First-principles data

At the DFT-HSE06 level, an Al atom occupying a Si lattice site complexed with interstitial F (Al_Si–Fᵢ) in 4H-silicon carbide [P6₃mc] (lowest-energy configuration for each charge state) (remark: not checked against measurements) shows a relaxation volume (charge 0) of 12.6 Å³, a slope of the formation energy with tensile biaxial strain in the (001) plane (charge 0) of -183 meV/%, a slope of the formation energy with tensile strain under uniaxial stress along [100] (charge 0, minimum over orientations) of -74 meV/% and a slope of the formation energy with tensile strain under uniaxial stress along [100] (charge 0, maximum over orientations) of -69 meV/%.